{"formula": "CsCrCl3", "sg": "Cc, no. 9", "xc": "r²SCAN+U+rVV10", "net magnetic moment μ [Bohr magnetons per atom]": 0.0}
{"formula": "KLaMg7As6", "sg": "P312, no. 149", "xc": "DFT (r2SCAN)", "net magnetic moment μ [Bohr magnetons per atom]": 0.0}
{"formula": "Rb2Te3", "sg": "Cmc21", "xc": "DFT (r2SCAN)", "net magnetic moment μ [Bohr magnetons per atom]": 0.0}
{"formula": "CsSbBSe3", "sg": "C2/m, no. 12", "xc": "r²SCAN+rVV10", "net magnetic moment μ [Bohr magnetons per atom]": 0.0}
{"formula": "ThSeS", "sg": "P-62m, no. 189", "xc": "r²SCAN+rVV10", "net magnetic moment μ [Bohr magnetons per atom]": 0.0}
{"formula": "NiGa2Se4", "sg": "P1, no. 1", "xc": "DFT (r2SCAN)", "remark": "the magnetic order is undecided", "net magnetic moment μ [Bohr magnetons per atom]": 0.0}
{"formula": "GdThSi4", "sg": "P6/mmm, no. 191", "xc": "DFT (r2SCAN)", "net magnetic moment μ [Bohr magnetons per atom]": 0.0}
{"formula": "BaPd2Si2", "sg": "I4/mmm, no. 139", "xc": "DFT-PBE", "net magnetic moment μ [Bohr magnetons per atom]": 0.0}